[r2SCAN] gallium phosphide GaP, As on the Ga site (As(Ga)), charge-neutral: distance from As to P (the 4 nearest P) = 2.51 Å, stretching force constant between As and P (the 4 nearest P) = 3.7 eV/Å²
[r²SCAN+rVV10] SiH3(NMe2) adsorbed on Si(100)-(2×1), with one H on each dimer atom, intact molecule, surface coverage 0.85 nm^-2: net Bader charge on the adsorbate = -0.01 e, vacuum level shift on adsorption = -0.16 eV
[rev-vdW-DF2] an adlayer of AlF on Ru(0001), 1.02 nm² cell (remark: not checked against measurements): mean adsorption energy per adsorbate (negative if bound) (1.0 per nm²) = -2.90 eV, mean adsorption energy per adsorbate (negative if bound) (7.9 per nm²) = -3.30 eV, mean adsorption energy per adsorbate (negative if bound) (11.8 per nm²) = -3.23 eV, mean adsorption energy per adsorbate (negative if bound) (13.8 per nm²) = -3.03 eV, mean adsorption energy per adsorbate (negative if bound) (14.7 per nm²) = -2.94 eV, mean adsorption energy per adsorbate (negative if bound) (15.7 per nm²) = -2.86 eV
[r²SCAN+rVV10] Cu(111) (clean surface), reaction HfCpCl3 → Hf(C5H5)Cl2* + Cl* (HfCpCl3 = trichloro(cyclopentadienyl)hafnium) at a full inhibitor layer of acetylacetone (enol) (bound by Hacac → C5H7O2* + ½ H2; 2.7 per nm²), less one molecule per cell,, in-plane cell area 1.48 nm² (remark: the inhibitors move aside, over an unknown barrier): reacting Hf-Cl distance at the transition state = 3.02 Å, reacting Hf-Cu distance at the transition state = 2.75 Å, reacting Cl-Cu distance at the transition state = 2.42 Å
[rev-vdW-DF2] elementary step cyclo[CCCHCH(O)CHCH]* + O* -> cyclo[CCCCHCH(O)CH]* + OH* on the Mo(110) surface (remark: not checked against measurements): reaction energy (each species adsorbed separately) = 1.38 eV
[r2SCAN] amorphous InGaZnO4, Ga atom (bonded to 4 O; 2.30 Å from the defect) at an O vacancy (charge +2; the missing O was bonded to 1 In, 2 Ga and 1 Zn; nearest metals Ga at 2.3 Å, In at 2.4 Å, Ga at 2.5 Å, Ga at 2.8 Å and Zn at 2.9 Å) (remark: not checked against measurements; a learned potential made the glass; without the cell's charged background, about 0.2 eV higher per unit of positive charge; with the core hole its sign may differ): initial-state Ga 1s binding-energy shift (relative to its element's mean in the defect-free film) = 0.57 eV, initial-state Ga 1s binding-energy shift (relative to the same atom without the defect) = 0.43 eV
[transition-state theory on rev-vdW-DF2//r²SCAN+rVV10] clean TiN(100), reaction MoCl5 → MoCl4* + Cl* at a full inhibitor layer of acetic acid (bound by AcOH → C2H3O2* + ½ H2; 5.6 per nm²), 1.78 nm² surface unit cell, gas-phase pressure of 10 Pa (remark: not checked against measurements; each molecule is taken to wait as the bound ion; from a constrained structure, not a true saddle; the adsorbed precursor is ionized, so this holds only at about one per cell; with estimated vibrations): log10 of the rate constant of the reaction from the adsorbed state in s⁻¹ (400 °C) = -7.9
[HSE06] sinoite (Si₂N₂O), Al–vacancy complex (Al(Si)–V(N)), charge +1, spin 1/2, about C1 symmetry, nucleus: Si with 1 O at 1.59 Å and 2 N at 1.69 Å, 3.12 Å from the atom with the most spin (remark: this charge is never the stable one; not fully relaxed; the isotropic part lacks core polarization): principal ²⁹Si hyperfine value (smallest in size) = -121 MHz, principal ²⁹Si hyperfine value (middle in size) = -122 MHz, principal ²⁹Si hyperfine value (largest in size) = -180 MHz